According to r2SCAN meta-GGA, a neutral Ni interstitial in La4Pt3Ni (space group Pmm2) (32-atom cell) has a DOS within ~0.4 eV of E$_F$ of 0.708 states/eV per atom. At the r2SCAN meta-GGA level, TiCu$_2$Ga (space group Fm$\bar{3}$m) shows a V/N of 13.3 Å^3/atom. Experimentally, bulk NiS2 (pyrite, Pa-3) has a band gap of 0.3 eV. At the HSE06 hybrid DFT level, an atomically thin sheet of nickel disulphide (NiS$_2$) (space group P2$_1$/c) (2-layer stack) shows a calculated band gap of 1.94 eV. At the MACE-MPA-0 (machine-learned potential) level, the (110) surface of RbLiZnO2 (space group C2/m) (12.7 Å film) shows a surface formation energy of 0.69 J/m2. At the r²SCAN+D3(BJ) level, a substitutional chlorine impurity at the selenium site (ClSe) (site 1 of 4) in YPSe$_4$ (space group P$\bar{1}$) (1/16 substitution) shows a lattice parameter along the a axis of 6.744 Å, a b-axis lattice constant of 6.902 Å, a unit-cell edge length c of 7.000 Å, a mean nearest-neighbor distance d$_{NN}$ of the dopant site of 2.687 Å and a relative change in mean atomic volume of -0.396 %. According to r2SCAN meta-GGA, MnIr$_7$ (space group I4/mmm) has a lattice parameter along the a axis of 5.418 Å and a unit-cell edge length c of 7.687 Å. According to DFT (PBEsol), CdZn$_5$Te$_6$ (space group Cm) has a ΔE$_f$ of -0.38 eV atom⁻¹. According to HISS, a neutral O vacancy (next to 2 Cu and 1 Ru) in RuCuO4 (space group Pnc2) (24-atom cell) has a DOS within ~0.4 eV of E$_F$ of 0.277 states/eV per atom. According to DFT-LDA, V2W3N5 (space group P-6m2) has a DOS within ~0.4 eV of E$_F$ of 0.397 states/eV per atom. At the HSE06 hybrid DFT level, a substitutional iodine impurity at the tellurium site (ITe) in Sc$_4$CuTe (space group P2$_1$/m) (1/4 substitution) shows a substitution energy E$_{sub}$ of 1.45 eV. According to r²SCAN+rVV10, an atomically thin sheet of Sb$_2$CrS$_6$ (space group C2/m) (1L nanosheet) has a magnetization M of 0.25 μB/atom. At the DFT-LDA level, Pb$_2$TiSnO$_6$ (space group I4mm) shows a V/N of 12.6 Å^3/atom. At the HSE06 hybrid DFT level, a (10$\bar{1}$0) slab of YZn$_2$Ga (space group P6$_3$/mmc) (film 11.1 angstroms in thickness) shows a calculated band gap of 0.00 eV. According to DFT (PBEsol), Ga substituting for Pt (next to 8 Fe and 4 Pt) in Fe5Pt3 (space group Cmmm) (1 in 12) has a substitution energy E$_{sub}$ of -0.44 eV. According to LAK, Sr$_2$WO$_5$ (space group C2) (remark: doubtful: it includes the strain energy of another functional's geometry) has a ΔE$_f$ of -2.94 eV atom⁻¹. According to HSEsol+SOC, a (11$\bar{2}$0) slab of VNiGa (space group P6$_3$/mmc) (film 6.2 angstroms in thickness) has a calculated band gap of 0.00 eV. At the r2SCAN meta-GGA level, a (110) slab of TaNiAl$_2$ (space group P4/mmm) (film 6.0 angstroms in thickness) shows a surface formation energy of 2.11 J/m2. According to r²SCAN+rVV10, a substitutional chlorine impurity at the tellurium site (ClTe) in 2H-tungsten(IV) telluride (1/16 substitution) has a lattice parameter along the a axis of 3.509 Å, a unit-cell edge length c of 14.27 Å, an average distance from the impurity site to the 3 nearest atoms of 2.494 Å and a relative change in mean atomic volume of -1.261 %. According to HSE06 hybrid DFT, a (11$\bar{2}$0) slab of Sc$_2$InS (space group R$\bar{3}$m) (film 3.5 angstroms in thickness) has a DOS within ~0.2 eV of E$_F$ of 0.597 states/eV per atom. At the DFT (PBEsol) level, Pd substituting for Cu in AgCuIn4 (space group Fmmm) (1 in 4) shows a DOS within ~0.4 eV of E$_F$ of 0.368 states/eV per atom. According to SevenNet-0 (machine-learned potential), a neutral antimony vacancy (VSb) (site 1 of 2) in Al$_4$PAsSb$_2$ (space group R3m) (32-atom host supercell, chemical potentials taken from the elemental phases) has a ΔE$_f$ of 2.05 eV. At the HSE06 hybrid DFT level, a neutral iodine vacancy (VI) in BaSn$_2$F$_5$I (space group Pmma) (supercell of 36 atoms) shows a calculated largest E$_g$ near the Fermi energy of 2.881 eV and a calculated HOMO-LUMO gap of 0.000 eV. According to BEEF-vdW, neutral antisite nickel on the aluminum sublattice (NiAl) (next to 6 Al, 2 Cu, 2 Ni and 4 Pt) in Pt$_2$Ni$_3$CuAl$_6$ (space group Amm2) (24-atom host supercell, chemical potentials taken from the elemental phases) (remark: doubtful: it includes the strain energy of another functional's geometry) has a ΔE$_f$ of 0.57 eV. According to DFT (PBEsol), a slab cut parallel to the (001) plane of Mn$_4$GeS$_8$ (slab thickness of about 14 Å, indexed in the ordered cell, S atoms nearest the surface replaced with Te) (remark: doubtful) has a DOS within ~0.2 eV of E$_F$ of 0.525 states/eV per atom, a DOS spin polarization near E$_F$ of 18.83 % and a largest on-site spin moment of 1.484 μ_B. According to r²SCAN+D3(BJ)-ATM+SOC, a (110) slab of Ga$_2$AlN$_3$ (space group C222$_1$) (film 4.2 angstroms in thickness) (remark: doubtful: it includes the strain energy of another functional's geometry) has a surface formation energy of 3.81 J/m2. At the r²SCAN+D3(BJ) level, a (110) slab of lithium cadmium borate (LiCdBO$_3$) (space group P$\bar{1}$) (film 8.8 angstroms in thickness) shows an ionization potential of 5.48 eV. At the r2SCAN meta-GGA level, Sc$_4$Si$_2$N (space group I4/mmm) shows a V/N of 18.1 Å^3/atom. At the r²SCAN+SOC level, Nb substituting for Ta in TaW7 (space group P-4m2) (1 in 4) (remark: doubtful: it includes the strain energy of another functional's geometry) shows a substitution energy E$_{sub}$ of 0.16 eV. At the DFT (PBEsol) level, a (100) slab of GaAl$_3$BAs$_5$ (space group Imm2) (film 5.8 angstroms in thickness) (remark: doubtful) shows a workfunction of 5.09 eV. According to DFT-LDA, BaSrPbS$_4$ (space group P2$_1$/m) (remark: doubtful: it includes the strain energy of another functional's geometry) has a ΔE$_f$ of -1.32 eV atom⁻¹. At the rVV10 level, V substituting for Mo (next to 3 S and 3 Se) in WMo2S3Se3 (space group P3m1) (1 in 8) (remark: doubtful) shows a calculated largest E$_g$ near the Fermi energy of 0.258 eV. According to MS0, MgAu2Bi (space group P4/mmm) (remark: doubtful) has a DOS within ~0.4 eV of E$_F$ of 0.344 states/eV per atom.